1. the reaction SiCH3* → CH3* + Si* on Si-terminated C54-TiSi2(111): r2SCAN+rVV10//rev-vdW-DF2 (remark: the same calculation in rev-vdW-DF2 missed its lab check; the surface itself rearranges) forward barrier E<sub>a</sub>,fwd, referenced to the adsorbed reactant 1.39 eV
2. dissociation of adsorbed Al(CH<sub>3</sub>)<sub>2</sub>ClF into adsorbed Al(CH<sub>3</sub>)<sub>2</sub>F and Cl on the Al/Rh-terminated RhAl(110) surface: r2SCAN+rVV10//rev-vdW-DF2 (remark: the same calculation in rev-vdW-DF2 missed its lab check) forward barrier E<sub>a</sub>,fwd, referenced to the adsorbed reactant 0.43 eV
3. H atom transfer from adsorbed CHNH to the Si-terminated NbSi<sub>2</sub>(10-12) surface, leaving CNH*: RPBE//rev-vdW-DF2 forward barrier E<sub>a</sub>,fwd, referenced to the adsorbed reactant 1.13 eV
4. the reaction Al(CH3CH(CH2)CH3)2I* → Al(CH3CH(CH2)CH3)I* + CH3CH(CH2)CH3* on Al/Sc-terminated Al3Sc(111): r2SCAN+rVV10//rev-vdW-DF2 (remark: the same calculation in rev-vdW-DF2 missed its lab check; an adsorbate has partly split) forward barrier E<sub>a</sub>,fwd, referenced to the adsorbed reactant 0.73 eV